{"compound": "Sc2BiTe", "space_group": "Pbcm", "method": "r2SCAN+rVV10", "formation energy [eV/atom]": -1.12}
{"compound": "WFe6Ga2", "space_group": "P-31m", "method": "DFT-r2SCAN", "formation energy [eV/atom]": 0.00}